Compound, Space group, Case, Functional, Result
Lu2Y2C3, "I2_13, #199", temperature: 300, "Boltzmann equation in PET-MAD, on a structure that the potential relaxed and DFT didn't", share of the lattice thermal conductivity that is tunnelling between modes at 300 K by the Boltzmann equation in a learned potential 28.26 %; share of the heat-carrying phonons' scattering that is by four-phonon collisions at 300 K by the Boltzmann equation in a learned potential 21.4 %; free path beyond which half of the heat is carried at 300 K by the Boltzmann equation in a learned potential 2.8 nm; lattice thermal conductivity along a at 300 K by the Boltzmann equation in a learned potential 1.70 W/(m K); lattice thermal conductivity along b at 300 K by the Boltzmann equation in a learned potential 1.70 W/(m K); lattice thermal conductivity along c at 300 K by the Boltzmann equation in a learned potential 1.70 W/(m K)
Mn2CoSn, "Imm2, #44", -, r2SCAN, formation energy -0.03 eV/atom